Calculated properties

Task: estimate the PBE result for monoclinic PtNi3Ge2Si2 (#6) (biaxial ε_∥ = +1%, (100) plane).
Answer: atomic volume 14 Å^3/atom

In experiments on unstrained Sn3N4 (γ, spinel, Fd-3m), the band gap is 1.55 eV.
Q: What does r²SCAN give for beta-Sn3N4 (P63/m) (+1.5% uniaxial strain along [0001], other dimensions held)?
A: The calculated band gap E_g is 0.5 eV.